[rev-vdW-DF2] interstitial P atom in the subsurface layers of the Si/Ti-terminated TiSi(210) slab, axes b < c < a, 1.0 P atoms/nm², most stable site 2.15 to 4.3 Å deep (remark: this method missed its lab check on pure metals; metastable, as a structure with a displaced host atom lies over 1 eV lower): E_abs(P) vs. PH3(g) − 3/2 H2(g) (exothermic if < 0) = 2.01 eV, energy difference ΔE with respect to P at the surface adsorption site = 3.11 eV
[r2SCAN+rVV10 on rescaled rev-vdW-DF2 geometries] subsurface F_i in Ru(10-11), 1.5 F/nm², most stable site at depth ≤ 2.15 Å (remark: the same calculation in rev-vdW-DF2 missed its lab check on pure metals): reaction energy for HF(g) → F(absorbed) + ½ H2(g) (negative if exothermic) = 5.98 eV, energy difference ΔE with respect to F at the surface adsorption site = 6.74 eV
[r2SCAN+rVV10 on rescaled rev-vdW-DF2 geometries] subsurface interstitial S under the Mo(100) surface, 1.3 S atoms/nm², most stable site 2.15 to 4.3 Å deep (remark: the same calculation in rev-vdW-DF2 missed its lab check on pure metals): sulfur absorption energy from H2S gas with release of H2 gas (positive = endothermic) = 3.53 eV, energy difference ΔE with respect to S at the surface adsorption site = 6.99 eV
[r2SCAN+rVV10 on rescaled rev-vdW-DF2 geometries] subsurface interstitial S under the Ti(0001) surface, 1.9 S atoms/nm², most stable site up to 2.15 Å deep (remark: the same calculation in rev-vdW-DF2 missed its lab check on pure metals; magnetic, but relaxed without spin): sulfur absorption energy from H2S gas with release of H2 gas (positive = endothermic) = -2.34 eV, energy difference ΔE with respect to S at the surface adsorption site = 1.39 eV
[BEEF-vdW on rescaled rev-vdW-DF2 geometries] subsurface interstitial S under the Al/Ru-terminated RuAl(110) surface, 1.3 S atoms/nm², most stable site up to 2.15 Å deep (remark: the same calculation in rev-vdW-DF2 missed its lab check on pure metals; metastable, as a structure with a displaced host atom lies over 1 eV lower): sulfur absorption energy from H2S gas with release of H2 gas (positive = endothermic) = 3.08 eV, energy difference ΔE with respect to S at the surface adsorption site = 5.08 eV
[BEEF-vdW on rescaled rev-vdW-DF2 geometries] subsurface B_i in NiSi2(111) (Si termination), 2.0 × 10¹⁴ B atoms/cm², most stable position in the 2.58–5.16 Å depth range (remark: the same calculation in rev-vdW-DF2 missed its lab check on pure metals): E_abs(B) vs. BH3(g) − 3/2 H2(g) (exothermic if < 0) = 2.10 eV, energy difference ΔE with respect to B at the surface adsorption site = 1.12 eV